{"formula": "Ge(110):H (1 H per top Ge)", "case": "etch step (*Ge)(*GeH)2Ge(OH) + H2O(g) + NH3(g) → (*GeH)2Ge(OH)2 + *GeH + NH3(g) (H2O breaking the Ge-Ge back bond, with NH3 as the proton's relay), 1.36 nm² surface cell", "xc": "r²SCAN+rVV10", "remark": "the saddle covers only a later part of the step", "Ge-O distance at the transition state (a bond that the reaction forms) [Å]": 1.79, "N-H distance at the transition state (a bond that the reaction forms) [Å]": 1.02, "Ge-H distance at the transition state (a bond that the reaction forms) [Å]": 1.71, "O-H distance at the transition state (a bond that the reaction breaks) [Å]": 4.21, "N-H distance at the transition state (a bond that the reaction breaks) [Å]": 1.52, "Ge-Ge distance at the transition state (a bond that the reaction breaks) [Å]": 4.34}